Simulation summary

Q: What does DFT (LDA) give for the point defect Ag$_\text{Zn}$ (site 1 of 3) in Zn$_{5}$Mg$_{2}$O$_{7}$ [C2/m] (substitution level 1/15) (remark: doubtful: it includes the strain energy of another functional's geometry)?
A: The substitution energy is 3.65 eV.

Task: estimate the DFT (r2SCAN) result for the (11$\bar{2}$0) surface of Ni$_{3}$Co$_{4}$Fe [R3m] (6.1 Å thick layer).
Answer: net magnetic moment 1.63 μB/atom